Calculations on La2AlRhO6 [R-3, #148] with r²SCAN yield a formation enthalpy of -2.98 eV atom⁻¹.
Calculations on Bi2Te3 [C2/m, #12] with r2SCAN+D4 yield a formation enthalpy of -0.20 eV atom⁻¹. Measurements on Bi2Te3 (R-3m) find a formation enthalpy of -77.4 kJ/mol, or -0.16 eV/atom (298 K).
With r²SCAN, we obtain for BaGa6 [P4/mmm, #123] a formation enthalpy of -0.29 eV atom⁻¹.
With r2SCAN+rVV10, we obtain for LiInTe2 [P-4m2, #115] a formation enthalpy of -0.74 eV atom⁻¹.
With r2SCAN+rVV10, we obtain for Na3Li2Hg3 [P63/mcm, #193] a formation enthalpy of -0.23 eV atom⁻¹.
Calculations on Cu2S [P43212, #96] with r²SCAN yield a formation enthalpy of -0.20 eV atom⁻¹. In the lab, Cu2S (P21/c) shows a formation enthalpy of -19 kcal/mol (crystalline, from alpha sulfur).
Calculations on LiLuCo2B8 [Amm2] with r²SCAN yield a formation enthalpy of -0.40 eV atom⁻¹.
With r2SCAN+rVV10, we obtain for SrGeSeS [P21, #4] a formation enthalpy of -1.38 eV atom⁻¹.
With r2SCAN+rVV10, we obtain for Cs2Sn2BrCl5 [Pc, #7] a formation enthalpy of -1.66 eV atom⁻¹.
With PBE, we obtain for Y2MoRuB4 [Pmn21, #31] a formation enthalpy of -0.53 eV atom⁻¹.
Calculations on YBiV2O8 [I-4, #82] with r²SCAN yield a formation enthalpy of -2.69 eV atom⁻¹.
With r2SCAN+rVV10, we obtain for WO(SeO3)2 [P1, #1] a formation enthalpy of -1.32 eV atom⁻¹.